At the ωB97X-D3(BJ) level, the transition state of the gas-phase protolysis Ru(dmpd)2 + N2H4 → Ru(NH2NH)(dmpd) + Hdmpd (singlet path; Hdmpd: 2,4-dimethyl-1,3-pentadiene, dmpd: 2,4-dimethylpentadienyl) shows a magnitude of the imaginary wavenumber of 998 cm⁻¹ and a Hirshfeld charge of the first reactant fragment of 0.04 e.
At the optB88-vdW//rev-vdW-DF2 level, MoCp2Cl2 adsorbed on Mo(110) precovered with 11.4 Si per nm² (1.75 nm² cell) (remark: the same calculation in rev-vdW-DF2 missed its lab check on clean surfaces; the surface itself rearranges) shows a surface binding energy of the adsorbate, E_b (negative if bound) of -1.25 eV.
At the HSE06 ΔSCF on r2SCAN+rVV10 geometries level, an N atom (in C6H18N3Ti; bonded to 2 C and Ti; one of 2 alike) of the adsorbed product of the step O-H* + Ti(NMe2)4 → O-Ti(NMe2)3* + HNMe2 on hydroxyl-covered β-Ga2O3(010) slab with 5.8 terminal and 5.8 bridging OH per nm² of surface (coverage 0.73 per nm²) (remark: its lab check passed, but had no case like this; the product may have lower forms) shows a N 1s core-level binding energy (CLBE, from the surface's pre-adsorption vacuum level, aligned to one measured peak) of 402.72 eV.
According to r2SCAN, the recoil ejection of Al from the surface of bare AlN(10-10) (kick 25° from the outward normal at a random open azimuth to the Al atom, which has 3 Al-N bonds to the surface and lies 0.21 Å below the highest atom, 0.93 nm² cell at 0 K) has a mean length of its Al–N bonds with the surface prior to the kick of 1.81 angstrom, a pre-kick Bader charge of the kicked Al of 2.32 e and a mean partial charge from Bader analysis on the nitrogen attached to it before momentum transfer of -2.37 e.
At the r2SCAN+rVV10 level, the reaction Se-Se + H2 → Se-H + H-Se of one molecule with one Se-Se bond in amorphous GeSe2 (at one 2.35 Å bond picked as typical, with the attacked Se bonded to 1 Se and 1 Ge, and the leaving Se to 1 Se and 1 Ge at an angle of 94° to the bond, at the transition state) (remark: a learned potential made the glass; other bonds change too) shows a net atomic charge on the attacked Se (Bader) of -0.51 e, a net atomic charge of the leaving Se from Bader analysis of -0.14 e, a QTAIM charge of the molecule's attacking H atom of 0.07 e and a transferred-H Bader charge of -0.09 e.
At the HSE06-D3(BJ)//r2SCAN+rVV10 level, the reaction P2(g) → P2* (adsorption of a growth species) on (2×2) reconstruction of clean InP(111)A (1.80 nm² cell) (remark: not checked against measurements) shows an adsorption energy E(surface + adsorbate) − E(surface) − E(free adsorbate) of -1.36 eV.
At the r2SCAN ΔSCF on r2SCAN+rVV10 geometries level, a Ga atom (in C2H7GaN; bonded to N and C, and to 2 O of the surface) of the adsorbed product of the step O-GaEt2* + NH3 → O-GaEt(NH2)* + C2H6 (earlier: GaEt3 binds at O-H and loses Et as C2H6) on α-cristobalite SiO2(101) with 4.9 single silanols per nm² (coverage 0.61 per nm²) (remark: its lab check passed, but had no case like this; its calibration, in a metal, may not carry over; the product may have lower forms) shows a Ga 2p3/2 core-level binding energy (CLBE, from the surface's pre-adsorption vacuum level, aligned to one measured peak) of 1123.52 eV.
At the r2SCAN level, an In atom (neighbours O at 2.06, 2.12, 2.14, 2.21 and 2.29 Å; nearest metal In at 3.12 Å; 2.2 Å from the defect) at an O vacancy (charge +2; the missing O was bonded to 2 In and 1 Ga; nearest metals In at 2.2 Å, In at 2.3 Å, Ga at 2.8 Å, Ga at 3.3 Å and Ga at 3.5 Å) in amorphous In-Ga oxide (In:Ga = 1:2) (remark: not checked against measurements; a learned potential made the glass; includes a lasting rearrangement of the glass; without the cell's charged background, about 0.2 eV higher per unit of positive charge; with the core hole its sign may differ) shows an In 1s XPS binding energy shift (initial-state approximation) referenced to the mean of all In sites in the defect-free film of 0.69 eV and an initial-state In 1s core-level binding energy shift relative to the same atom in the defect-free structure of 0.72 eV.
At the PBEsol on r2SCAN geometries level, interstitial F (2.5 Å into the orthorhombic Hf0.5Zr0.5O2 from the electrode's outer plane that the polarization points towards; nearest its centre are F at 0.0 Å, Zr at 2.1 Å and Zr at 2.1 Å) in a stack of orthorhombic-phase Hf0.5Zr0.5O2 layer contacted on both sides by W(001), with oxygen added at 6.0 atoms nm⁻² (remark: atoms' shifts narrowly missed their lab check; one small model of the interface; the stack has a lower, rebuilt form; includes a wider rearrangement of the stack) shows an initial-state W 4f binding energy shift due to the defect, for a single atom 3.3 Å from the defect centre of 0.12 eV, an initial-state O 1s binding energy shift due to the defect, for a single atom 3.6 Å from the defect centre of 0.01 eV and an initial-state O 1s binding energy shift due to the defect, for a single atom 3.8 Å from the defect centre of -0.31 eV.
At the HSE06 ΔSCF on r2SCAN+rVV10 geometries level, a Sn atom (in C4H12N2Sn; bonded to 2 N, and to 2 O of the surface) of the adsorbed product of the step O-H* + O-Sn(NMe2)3* → (O)2Sn(NMe2)2* + HNMe2 (earlier: Sn(NMe2)4 binds at O-H and loses NMe2 as HNMe2) on hydroxylated rutile SnO2(110), 4.7 OH_t and 4.7 OH_b per nm² (coverage 0.78 per nm²) (remark: not checked against measurements; the product may have lower forms) shows a Sn 3d5/2 core-level shift vs. Sn bonded to 4 N in gas-phase tetrakis(dimethylamido)tin of 0.85 eV.
At the optB88-vdW//rev-vdW-DF2 level, the dissociation of adsorbed SiHI3 into adsorbed SiI3 and H on the Co/Si-terminated CoSi2(110) surface (remark: not checked against measurements) shows a reaction energy E_rxn, non-interacting separate adsorbates of -0.95 eV.
At the BEEF-vdW on rev-vdW-DF2 geometries level, an ordered monolayer of the phosphonic acid C12H24F3O3P (R-PO(OH)2 → RPO3H* + ½ H2, R = 12,12,12-trifluorododecyl) on bare Al(111) (4.15 molecules per nm², 2 per cell) (remark: this kind of calculation missed its lab check; such changes were mostly too negative; a thicker slab binds a little more weakly) shows a ΔWF upon coating of -0.20 eV.
According to PW6B95-D3(BJ)//ωB97X-D3(BJ), the protolytic elimination of CH4 from SiI3CH3 + HI to form SiI4 in the gas phase has a Δ_rH(298 K) of -65.5 kJ mol⁻¹.
At the transition-state theory on PBEsol level, a single Cr adatom at an A step (with a square microfacet) of Pd(111) (remark: the same calculation in r2SCAN+rVV10 missed its lab check on barriers; the prefactor is assumed, and may be tenfold off) shows an exchange rate per path for step descent at 25 °C of 5.1e+09 s⁻¹, an exchange rate per path for step descent at 100 °C of 1.7e+10 s⁻¹ and an exchange rate per path for step descent at 250 °C of 7e+10 s⁻¹.
According to transition-state theory on PBEsol with r2SCAN+rVV10's prefactor, isolated Co_ad on Cu(110) (biaxial tension, ε = 3%) (remark: not checked against measurements; the adatom is metastable, as it's lower once it enters or rearranges the surface; the prefactor is assumed, and may be tenfold off) has an adatom-surface atom exchange rate per path at 25 °C of 1.1e+06 s⁻¹, an adatom-surface atom exchange rate per path at 100 °C of 2.1e+07 s⁻¹, an adatom-surface atom exchange rate per path at 250 °C of 5.8e+08 s⁻¹ and an adatom-surface atom exchange rate per path at 400 °C of 3.7e+09 s⁻¹.
At the harmonic transition-state theory on rev-vdW-DF2 level, the reaction Ru(chd)(CO)3* → Ru(cyclo[CH2CHCHCHCHCH])(CO)3* + H* on Ru(10-15) precovered with 5.9 NH per nm² (1.69 nm² cell, chd: 1,3-cyclohexadiene) (remark: this method missed its lab check on clean surfaces' barriers; the layer rearranges into a higher form than its reference, and a lower one may exist; an adsorbed state may be short-lived; the search may have missed a lower arrangement of the layer; DFT didn't follow the whole path; may be too fast, as any rise to the separated fragments isn't counted) shows a 200 °C forward rate constant, log10(k/s⁻¹) of 0.5, a 300 °C forward rate constant, log10(k/s⁻¹) of 2.7 and a 400 °C forward rate constant, log10(k/s⁻¹) of 4.3.